compound  symmetry  system  theory  remark  E_f [eV]
Mo5RuIrAl  Pmm2, #25  point defect Mo_Ru^0, 32-atom supercell, referenced to the pure elements  PBEsol  -  -0.09
SrRuSi3  I4mm, #107  point defect V_Ru^0, 25-atom supercell, referenced to the pure elements  HSE06  doubtful: it includes the strain energy of another functional's geometry  1.98
NaSrLaF6  P3, #143  point defect V_F^0 (next to 8 F, 2 La, 1 Na and 1 Sr), 27-atom supercell, referenced to the pure elements  PBEsol  -  6.45
Zr4NbZn5  P4/mmm, #123  point defect V_Zn^0 (site 3 of 3), 40-atom supercell, referenced to the pure elements  r²SCAN  -  1.89
NbMo2RuN4  P3m1, #156  point defect V_Nb^0, 32-atom supercell, referenced to the pure elements  HSE06  doubtful: it includes the strain energy of another functional's geometry  3.37
Sr4MoAlO8  Cmmm, #65  point defect V_O^0 (next to 1 Al), 28-atom supercell, referenced to the pure elements  BEEF-vdW  doubtful: it includes the strain energy of another functional's geometry  5.07
InAl5As5Sb  Cm, #8  point defect V_As^0 (site 1 of 5), 36-atom supercell, referenced to the pure elements  LDA  doubtful: it includes the strain energy of another functional's geometry  3.64
AuCu7Sn8  P2/m, #10  point defect V_Cu^0 (site 2 of 5), 32-atom supercell, referenced to the pure elements  rev-vdW-DF2  doubtful: it includes the strain energy of another functional's geometry  -0.07
Ta2Mo2S3Se5  P3m1  neutral Se vacancy (site 1 of 5), 48-atom cell, from the pure elements  r²SCAN+SOC  doubtful: it includes the strain energy of another functional's geometry  3.11
Zr5AlSn2  C2/c, #15  point defect V_Al^0, 32-atom supercell, referenced to the pure elements  PBEsol  -  3.58
Ca2BiO4  Fd-3m, #227  point defect V_Bi^0, 56-atom supercell, referenced to the pure elements  PBEsol+D3(BJ)  doubtful: it includes the strain energy of another functional's geometry  6.95
MgSc4Ir2Cu  R-3m, #166  point defect V_Sc^0 (next to 1 Cu, 4 Ir, 3 Mg and 6 Sc), 32-atom supercell, referenced to the pure elements  HSE06  doubtful: it includes the strain energy of another functional's geometry  1.18